| compound | case | method | remark | result |
|---|---|---|---|---|
| scission of surface-bound Mo(C₆H₆)(CO)₂ into surface-bound Mo(C₆H₆)(CO) and CO on Mo(110) | - | optB88-vdW//rev-vdW-DF2 | this method puts whole depositions too far uphill; close to its periodic image, so may depend on the cell's size | reaction energy at infinite separation of the adsorbed species 0.05 eV |
| decomposition of chemisorbed or physisorbed CH₂CN to surface-bound CHCN and H on N/Ti-terminated TiN(100) | - | optB88-vdW//rev-vdW-DF2 | not checked against measurements | reaction energy at infinite separation of the adsorbed species 1.18 eV |
| IrSi(011) surface step from H₂O* + Cl* to HCl* + OH* (terminating layer Si, crystal axes b < a < c) | - | rev-vdW-DF2 | not checked against measurements | reaction energy at infinite separation of the adsorbed species 0.51 eV |
| bare Cu(111) | reaction BuCHCH2 → C6H11* + H* (by C-H scission; BuCHCH2 = 1-hexene), 0.88 nm² cell | rev-vdW-DF2//r2SCAN+rVV10 | not checked against measurements | energy change from isolated reactants to adsorbed products, surface annealed -0.26 eV |